Calculated properties

Task: estimate the r2SCAN+rVV10 result for Cl₂Rh₂SSe in Cm.
Answer: CB effective mass mn* within the layers 0.49 m_0, electron density-of-states effective mass 0.97 m_0, effective density of states for electrons at room temperature 2.4e+19 per cm³, energy separation to the next conduction band 0.58 eV, effective mass of a hole (m*h) 1.6 m_0 and in-plane hole mass 1.7 m_0

Task: estimate the r2SCAN+rVV10 result for C4H4CuN3O3 in Pnma.
Answer: CB effective mass mn* within the layers 1.9 m_0, electron density-of-states effective mass 1.8 m_0, effective density of states for electrons at room temperature 5.9e+19 per cm³, energy separation to the next conduction band 0.14 eV, effective mass of a hole (m*h) 7.2 m_0 and in-plane hole mass 5.4 m_0

Q: What does r2SCAN+rVV10 give for AuCuI₂ in Pm?
A: The CB effective mass mn* within the layers is 0.24 m_0, the electron density-of-states effective mass is 0.27 m_0, the effective density of states for electrons at room temperature is 3.6e+18 per cm³, the energy separation to the next conduction band is 2.44 eV, the effective mass of a hole (m*h) is 0.50 m_0 and the in-plane hole mass is 0.40 m_0.

Task: estimate the r2SCAN+U+rVV10 result for CrGdI₆ in C2.
Answer: CB effective mass mn* within the layers 3.3 m_0, electron density-of-states effective mass 2.4 m_0, effective density of states for electrons at room temperature 9.2e+19 per cm³, splitting between the lowest CB and the next like-spin CB 0.10 eV, energy of the opposite-spin conduction band minimum above the CBM 1.20 eV and effective mass of a hole (m*h) 1.6 m_0

Task: estimate the r2SCAN+rVV10 result for AlBiIn₂Se₆ in C2/c.
Answer: CB effective mass mn* within the layers 0.31 m_0, electron density-of-states effective mass 0.83 m_0, effective density of states for electrons at room temperature 1.9e+19 per cm³, energy separation to the next conduction band 0.47 eV, effective mass of a hole (m*h) 1.6 m_0 and in-plane hole mass 1.9 m_0

Task: estimate the r2SCAN+rVV10 result for AlCl₂F in Immm.
Answer: CB effective mass mn* within the layers 0.68 m_0, electron density-of-states effective mass 1.3 m_0, effective density of states for electrons at room temperature 3.8e+19 per cm³, energy separation to the next conduction band 2.38 eV, effective mass of a hole (m*h) 2.0 m_0 and in-plane hole mass 1.4 m_0

Q: What does r2SCAN+rVV10 give for Br₂NbSe₂ in C2/m?
A: The CB effective mass mn* within the layers is 0.87 m_0, the electron density-of-states effective mass is 5.1 m_0, the effective density of states for electrons at room temperature is 2.9e+20 per cm³, the energy separation to the next conduction band is 0.63 eV, the effective mass of a hole (m*h) is 2.0 m_0 and the in-plane hole mass is 2.9 m_0.

Q: What does r2SCAN+rVV10 give for HgPdSe2 in C2/m?
A: The CB effective mass mn* within the layers is 0.24 m_0, the electron density-of-states effective mass is 1.1 m_0, the effective density of states for electrons at room temperature is 2.7e+19 per cm³, the energy separation to the next conduction band is 1.58 eV, the effective mass of a hole (m*h) is 0.66 m_0 and the in-plane hole mass is 0.76 m_0.